Formula & Symmetry & Method & Formation energy from the elements [eV/atom] \\
\hline
NbHf5N6 & R32 & r2SCAN+SOC & -1.8 \\